DFT results

Q: What does transition-state theory on HSE06-D3(BJ)//r2SCAN+rVV10 give for MoO2Cl2 adsorbed on a full inhibitor layer of 1,2,4-triazole (bound by triazole + OH* → C2H2N3* + H2O; 3.4 per nm²), less one molecule per cell, on amorphous SiO₂ with 4.1×10¹⁴ OH/cm² (1.45 nm² cell) (remark: not checked against measurements; one patch of a glass that a learned potential made; the slab has a lower form; with estimated vibrations)?
A: The Arrhenius activation energy Ea,des for desorption of the intact molecule, T = 400 °C is 1.08 eV, the 250 °C rate constant for desorption as the intact molecule, as log10(k/s⁻¹) is 7.0, the 400 °C rate constant for desorption as the intact molecule, as log10(k/s⁻¹) is 9.4 and the 550 °C rate constant for desorption as the intact molecule, as log10(k/s⁻¹) is 10.9.

Q: What does r²SCAN give for an O atom (bonded to 1 In and 2 Ga; 2.99 Å from the defect) at an O vacancy (charge 0; the missing O was bonded to 1 In and 2 Ga; nearest metals In at 1.6 Å, Ga at 1.6 Å, Ga at 2.5 Å, Ga at 3.3 Å and Ga at 3.6 Å) in low-density non-crystalline InGaZnO₄ (mass density 4.75 g/cm³) (remark: such values missed their lab check; a learned potential made the glass; includes a lasting rearrangement of the glass; the sign means little, as η is near 1)?
A: The ¹⁷O C_Q is 5.17 MHz and the asymmetry parameter η of the electric field gradient tensor is 0.97.

Task: estimate the rev-vdW-DF2//r2SCAN+rVV10 result for benzotriazole adsorbed on hydroxylated monoclinic HfO2(-111), with 2.3 terminal OH and 2.3 bridging OH per nm² (coverage 0.76 per nm², intact) (remark: not checked against measurements).
Answer: binding energy to the surface (negative if bound) -1.56 eV